DFT results

free-standing (110) slab of monoclinic (P21/c) ZrO2 with 8 cation layers, adsorbate density 5 H2O/39 Å² on each face by r2SCAN+rVV10 (remark: not checked against measurements) => relative energy (references: bulk monoclinic P21/c and free H2O, 0 K) -268.2 meV per cation
free-standing (111) slab of monoclinic (P21/c) HfO2 with 5 cation layers, adsorbate density 2 H2O/49 Å² on each face by LDA on r2SCAN+rVV10 geometries (remark: not checked against measurements) => relative energy (references: bulk monoclinic P21/c and free H2O, 0 K) 76.4 meV per cation